DFT results

- CaAl2HfO6 (Imm2, no. 44), at 8 GPa: PBE CBM effective mass 1.10 m_0
- PbSnP2 (R3m): PBE+D3(BJ) CBM effective mass 0.39 m_0
- SnSi5C6 (P3m1, no. 156), (0001)-plane biaxial strain: +2.4%: PBE+D3 CBM effective mass 0.40 m_0
- ZrSn2S6 (C2/m, no. 12), (001) plane strained biaxially by -2.25%, remaining dimensions unchanged: LDA CBM effective mass 0.63 m_0
- ordered CdS0.8Se0.2 (R3m, no. 160): PBE CBM effective mass 0.11 m_0
- ordered W0.25Mo0.75S2 (Imm2, no. 44): PBE+D3(BJ) (remark: doubtful) CBM effective mass 0.57 m_0
- ordered Ga0.125Al0.875N (P3m1, no. 156): GLLB-SC CBM effective mass 0.34 m_0
- LiNbO3-type lithium tantalate, +0.5% strain applied along the [11-20] axis: LDA CBM effective mass 0.91 m_0